Calculated properties

| Crystal | Space group | System | Functional | Remark | Formation energy E_f [eV] |
|---|---|---|---|---|---|
| ordered FeSi₀.₇₅Ge₀.₂₅ | R3 | neutral Si antisite on the Fe site (SiFe) (next to 6 Fe, 1 Ge and 6 Si), pure-element reservoirs, 32-atom supercell | LDA | doubtful: it includes the strain energy of another functional's geometry | 1.77 |
| indium gallium aluminum phosphide In₃Ga₂AlP₆ | P3m1 | neutral P vacancy defect (VP) (site 5 of 6), pure-element reservoirs, 36-atom supercell | SevenNet-l3i5 (machine-learned potential) | - | 1.65 |